1. hexagonal TiSiC2 (P63mc): GGA-PBE atomic volume 11.9 A^3/atom
2. tetragonal KCrAs (P4/nmm): r²SCAN net magnetic moment μ 0.00 μB per atom